When W3Ru3AlSi2 (space group #189) is calculated with PBE, the volume is 15 Å³ per atom. When Hf-site Zr (Zr_{Hf}) in hafnium diselenide (space group #164) (1-in-9 doping, with -1.5% equibiaxial strain parallel to (0001)) is calculated with PBE+D3(BJ), the lattice constant a is 3.660 Å, the lattice constant c is 6.111 Å, the mean distance from the doped site to its 6 nearest neighbours is 2.673 Å and the change in volume per atom is -0.040 %.